formula	space group	case	functional	zero-frequency dielectric constant ε(0) given to AMSET	effective polar-optical-phonon (POP) energy [meV]
ZnMg4Se5	P21, #4	temperature: 900, bands: hse06, carriers: electrons, doping: 19	phonons at Γ and the response to a field (r2SCAN)	7.2	39
scheelite WCaO4	-	-	phonons at Γ and the response to a field (r2SCAN)	10.3	56
nitratine (NaNO3)	R-3c	-	phonons at Γ and the response to a field (r2SCAN+rVV10)	5.5	26
zinc blende ZnS	F-43m, #216	temperature: 600, bands: hse06, carriers: electrons, doping: 19	phonons at Γ and the response to a field (r2SCAN+rVV10)	8.4	43
Bi7Cs3Se12	Cm, #8	-	phonons at Γ and the response to a field (r2SCAN)	46.5	18
Al2Cu2TeS3	C2, #5	-	phonons at Γ and the response to a field (r2SCAN)	8.8	48
AlGa7Sb8	F-43m, #216	-	phonons at Γ and the response to a field (r2SCAN+rVV10)	15.6	29
In2Ga3As3S3	P31m	temperature: 900, bands: hse06, carriers: electrons, doping: 19	phonons at Γ and the response to a field (r2SCAN)	11.3	35
BaIn2Sb4	Pnma	-	phonons at Γ and the response to a field (r2SCAN+rVV10)	33.6	15
Ru2SeS3	R-3, #148	temperature: 600, bands: hse06, carriers: electrons, doping: 19	phonons at Γ and the response to a field (r2SCAN+rVV10)	18.6	43
α-VAg3O4	-	-	phonons at Γ and the response to a field (r2SCAN)	10.4	28
In4Ba5Te4S7	Imm2, #44	-	phonons at Γ and the response to a field (r2SCAN)	12.1	20
InNaS2	I-42d, #122	-	phonons at Γ and the response to a field (r2SCAN+rVV10)	7.6	35
MgAg2GeS4	Pc, #7	temperature: 900, bands: hse06, carriers: electrons, doping: 19	phonons at Γ and the response to a field (r2SCAN)	8.0	34
ZnCu2SiSe2S2	C2, #5	-	phonons at Γ and the response to a field (r2SCAN)	9.8	32
Al2S3	R-3c, #167	-	phonons at Γ and the response to a field (r2SCAN)	14.4	56
ZrGe2O6	P-31m	-	phonons at Γ and the response to a field (r2SCAN+rVV10)	19.8	83
chalcopyrite SnBeAs2	-	-	phonons at Γ and the response to a field (r2SCAN+rVV10)	13.2	28
Lu2SeS2	Immm, #71	-	phonons at Γ and the response to a field (r2SCAN+rVV10)	13.7	32
Mg5CaSb4	P-3m1, #164	-	phonons at Γ and the response to a field (r2SCAN+rVV10)	19.9	25
CaGeSe2	Pm, #6	-	phonons at Γ and the response to a field (r2SCAN+rVV10)	30.3	24
BaZnCO3F2	P63/m, #176	-	phonons at Γ and the response to a field (r2SCAN)	10.4	39
Zn4CdSe5	I-4m2, #119	-	phonons at Γ and the response to a field (r2SCAN)	9.7	29
Th2N2S	P-3m1, #164	-	phonons at Γ and the response to a field (r2SCAN+rVV10)	21.2	60
half-Heusler SnPtTh	-	-	phonons at Γ and the response to a field (r2SCAN)	24.4	15
V2SrO6	Pnma, #62	-	phonons at Γ and the response to a field (r2SCAN)	15.6	51
InAgTe2	I-42d, #122	-	phonons at Γ and the response to a field (r2SCAN+rVV10)	12.2	20
InCuSiS4	I-4, #82	-	phonons at Γ and the response to a field (r2SCAN+rVV10)	9.0	30
CaLi2GeO4	I-42m, #121	-	phonons at Γ and the response to a field (r2SCAN+rVV10)	9.3	69
GaInZnTe4	I-4, #82	-	phonons at Γ and the response to a field (r2SCAN)	11.7	22
Zn2Ba2Sb2O	P63/mmc, #194	temperature: 600, bands: hse06, carriers: holes, doping: 19	phonons at Γ and the response to a field (r2SCAN)	18.7	26
MgKBO3	P213, #198	-	phonons at Γ and the response to a field (r2SCAN)	5.9	49